First-principles data

| crystal | symmetry | system | functional | remark | substitution energy E_sub [eV] |
|---|---|---|---|---|---|
| Hf5Se4 | I4/m | I dopant on a Se site, 1 in every 12 substituted | HSE06 | - | 1.9 |
| AgCuGa | P-6m2 | Ge dopant on a Ga site, 1 in every 12 substituted | r2SCAN | - | 0.6 |
| D019 Ti3Sn | P63/mmc | Na substituting for Sn, 1 in 6 | vdW-DF-C09 | doubtful: it includes the strain energy of another functional's geometry | 4.0 |
| TiCoAl | I4mm | Zr substituting for Ti, 1 in 9 | PBEsol | - | 0.3 |